GdTaN2 (P63/mmc); DFT-r2SCAN (remark: the magnetic order is undecided); largest site-resolved magnetic moment 6.87 Bohr magnetons; net magnetization 1.66 T; modulus of the electron spin polarization P(EF) 88 %; energy gain of the FM state over the most stable alternative spin configuration 2 meV per magnetic atom
orthorhombic Zn3NiTe5 (Cmcm); r2SCAN+rVV10 (remark: the magnetic order is undecided); largest site-resolved magnetic moment 0.50 Bohr magnetons; net magnetization 0.02 T; modulus of the electron spin polarization P(EF) 66 %; energy gain of the FM state over the most stable alternative spin configuration 1 meV per magnetic atom
tetragonal Nd2Cu4PdO8 (P4/mmm); DFT-r2SCAN (remark: 4f moments left out); largest site-resolved magnetic moment 0.39 Bohr magnetons; net magnetization 0.00 T; energy gain of the FM state over the most stable alternative spin configuration -33 meV per magnetic atom
hexagonal FeCN2 (P63/mmc); r2SCAN+rVV10; largest site-resolved magnetic moment 3.34 Bohr magnetons; net magnetization 0.00 T
SnMo2O7 (Pnna); r2SCAN+rVV10; largest site-resolved magnetic moment 0.09 Bohr magnetons; net magnetization 0.03 T; modulus of the electron spin polarization P(EF) 32 %
Ti2MnFeRuCu (P4/nmm); DFT-r2SCAN (remark: the magnetic order is undecided); largest site-resolved magnetic moment 3.76 Bohr magnetons; net magnetization 0.27 T; modulus of the electron spin polarization P(EF) 14 %; energy gain of the FM state over the most stable alternative spin configuration -93 meV per magnetic atom
tetragonal Ba2Zn4Mn2As2Te5 (I-4m2); DFT-HSE06; largest site-resolved magnetic moment 4.27 Bohr magnetons; net magnetization 0.00 T; energy gain of the FM state over the most stable alternative spin configuration -294 meV per magnetic atom
tetragonal FeCoAu2 (I4/mmm); DFT-r2SCAN (remark: the magnetic order is undecided); largest site-resolved magnetic moment 3.28 Bohr magnetons; net magnetization 1.02 T; modulus of the electron spin polarization P(EF) 39 %
tetragonal NaPr2Cl6 (P42/m); r2SCAN+U (remark: 4f moments left out); largest site-resolved magnetic moment 0.21 Bohr magnetons; net magnetization 0.00 T; energy gain of the FM state over the most stable alternative spin configuration -6.8 meV per magnetic atom
orthorhombic SrLa2NiTe5 (Pnma); DFT-r2SCAN; largest site-resolved magnetic moment 1.04 Bohr magnetons; net magnetization 0.00 T; energy gain of the FM state over the most stable alternative spin configuration -46 meV per magnetic atom
Ba3SrO3 (P4/nmm); DFT-r2SCAN (remark: the magnetic order is undecided); largest site-resolved magnetic moment 0.07 Bohr magnetons; net magnetization 0.01 T; modulus of the electron spin polarization P(EF) 0.00 %
monoclinic CoAu2Mo2Te5 (P21/m); r2SCAN+rVV10 (remark: the magnetic order is undecided); largest site-resolved magnetic moment 1.83 Bohr magnetons; net magnetization 0.04 T; modulus of the electron spin polarization P(EF) 1 %; energy gain of the FM state over the most stable alternative spin configuration 4 meV per magnetic atom
Co2Sb2Se5 (Pmn21); r2SCAN+rVV10; largest site-resolved magnetic moment 1.14 Bohr magnetons; modulus of the electron spin polarization P(EF) 57 %
orthorhombic MnGe2 (Pmmm); DFT-r2SCAN; largest site-resolved magnetic moment 3.17 Bohr magnetons; net magnetization 0.00 T; modulus of the electron spin polarization P(EF) 0.00 %; energy gain of the FM state over the most stable alternative spin configuration -115 meV per magnetic atom
rhombohedral Na2NiIn2O5 (R3m); r2SCAN+U; largest site-resolved magnetic moment 1.66 Bohr magnetons; net magnetization 0.00 T; energy gain of the FM state over the most stable alternative spin configuration -3 meV per magnetic atom
NiSc2Se5 (Cm); r2SCAN+rVV10 (remark: the magnetic order is undecided); largest site-resolved magnetic moment 0.61 Bohr magnetons; net magnetization 0.02 T; modulus of the electron spin polarization P(EF) 30 %; energy gain of the FM state over the most stable alternative spin configuration 0.0 meV per magnetic atom
tetragonal ScMnCoSi2 (P4/nmm); DFT-r2SCAN (remark: the magnetic order is undecided); largest site-resolved magnetic moment 2.33 Bohr magnetons; net magnetization 0.35 T; modulus of the electron spin polarization P(EF) 2 %; energy gain of the FM state over the most stable alternative spin configuration 1 meV per magnetic atom
tetragonal FeThN2 (P4/mmm); DFT-r2SCAN; largest site-resolved magnetic moment 2.46 Bohr magnetons; net magnetization 0.61 T; modulus of the electron spin polarization P(EF) 38 %; energy gain of the FM state over the most stable alternative spin configuration 23 meV per magnetic atom
MgNpRuO6 (P-1); DFT-r2SCAN (remark: the magnetic order is undecided); largest site-resolved magnetic moment 1.04 Bohr magnetons; net magnetization 0.07 T; modulus of the electron spin polarization P(EF) 34 %
orthorhombic AuAl2TiS5 (Pmmm); r2SCAN+rVV10; largest site-resolved magnetic moment 0.63 Bohr magnetons; net magnetization 0.00 T; modulus of the electron spin polarization P(EF) 0.00 %; energy gain of the FM state over the most stable alternative spin configuration -7 meV per magnetic atom
orthorhombic LaNbS3 (Pnma); r2SCAN+rVV10; largest site-resolved magnetic moment 0.82 Bohr magnetons; net magnetization 0.00 T; energy gain of the FM state over the most stable alternative spin configuration -57 meV per magnetic atom
trigonal Li7O2 (P-3m1); DFT-r2SCAN (remark: the magnetic order is undecided); largest site-resolved magnetic moment 0.02 Bohr magnetons; net magnetization 0.04 T; modulus of the electron spin polarization P(EF) 8 %
rhombohedral Na2Ti4OsVO14 (R3m); r2SCAN+U; largest site-resolved magnetic moment 0.77 Bohr magnetons; net magnetization 0.00 T; modulus of the electron spin polarization P(EF) 0.00 %; energy gain of the FM state over the most stable alternative spin configuration -120 meV per magnetic atom
tetragonal CuO (P42/mmc); r2SCAN+U+rVV10; largest site-resolved magnetic moment 0.64 Bohr magnetons; net magnetization 0.00 T; energy gain of the FM state over the most stable alternative spin configuration -25 meV per magnetic atom; vs experimental value: CuO (C2/c): ordered moment = 0.6 μB (for Cu, approximate)
monoclinic CaLaTiNbO6 (Cc); DFT-r2SCAN; largest site-resolved magnetic moment 0.45 Bohr magnetons; net magnetization 0.00 T; modulus of the electron spin polarization P(EF) 0.00 %; energy gain of the FM state over the most stable alternative spin configuration -6 meV per magnetic atom
monoclinic NaTlRhMo2O3(PO4)3 (P21/m); r2SCANh (remark: the magnetic order is undecided); largest site-resolved magnetic moment 0.44 Bohr magnetons; net magnetization 0.08 T; energy gain of the FM state over the most stable alternative spin configuration 0.0 meV per magnetic atom
cubic Ba2MoTcO6 (Fm-3m); DFT-r2SCAN; largest site-resolved magnetic moment 1.35 Bohr magnetons; net magnetization 0.09 T; modulus of the electron spin polarization P(EF) 100 %
monoclinic BiRhRuO6 (P21/m); r2SCAN+rVV10; largest site-resolved magnetic moment 1.22 Bohr magnetons; net magnetization 0.00 T; modulus of the electron spin polarization P(EF) 0.00 %; energy gain of the FM state over the most stable alternative spin configuration -71 meV per magnetic atom
NbMoMn3P5 (Pnma); r2SCAN+rVV10; largest site-resolved magnetic moment 3.15 Bohr magnetons; net magnetization 0.00 T; modulus of the electron spin polarization P(EF) 0.00 %; energy gain of the FM state over the most stable alternative spin configuration -28 meV per magnetic atom
rhombohedral CrMoO3 (R3c); DFT-r2SCAN; largest site-resolved magnetic moment 2.20 Bohr magnetons; net magnetization 0.00 T; energy gain of the FM state over the most stable alternative spin configuration -177 meV per magnetic atom
Re2PCl13 (P21/m); r2SCAN+rVV10; largest site-resolved magnetic moment 1.34 Bohr magnetons; net magnetization 0.00 T; energy gain of the FM state over the most stable alternative spin configuration -64 meV per magnetic atom
trigonal V5CrGa3N3 (P31m); DFT-r2SCAN (remark: the magnetic order is undecided); largest site-resolved magnetic moment 2.28 Bohr magnetons; net magnetization 0.03 T; modulus of the electron spin polarization P(EF) 12 %; energy gain of the FM state over the most stable alternative spin configuration -62 meV per magnetic atom